Computed values

| Crystal | Case | Theory | Remark | E(substitutional Ge) − E(most stable Ge state there) [eV] | Energy of the Ge_Cu–v_Cu pair above the most favourable Ge configuration there [eV] |
|---|---|---|---|---|---|
| interface diffusion of Ge along the Cu(111)‖3C-SiC(111) coincidence interface (Si-terminated 3C-SiC) | coincidence-site match of 13:9 surface cells, θ = 13.9°, SiC strain -1.4%, -1.4% | PBEsol | the same calculation in r2SCAN missed its lab check; an idealized interface | 0.00 | 1.01 |